First-principles data

[LAK with a full core hole on r²SCAN geometries] amorphous InGaZnO4 of low density (4.75 g/cm³), O atom (neighbours Ga at 1.90 Å (which has 4 O), In at 2.13 Å (5 O), In at 2.23 Å (6 O), In at 2.43 Å (6 O)), defect-free, quenched sample 8, rearranged to a lower form, 1 eV broadening, energy scale calibrated to ZnO's measured peak (remark: such values missed their lab check; a learned potential made the glass): E_onset (O K-edge, σ = 0.25 Mb) = 531.85 eV, E_centroid (O K-edge XAS, 528–548 eV) = 538.47 eV, oxygen K-edge absorption peak energy (1st of 3 peaks) = 534.4 eV, O K-edge absorption peak energy (2nd of 3 peaks) = 540.0 eV, photon energy at the 3rd of 3 O K-edge absorption maxima = 546.2 eV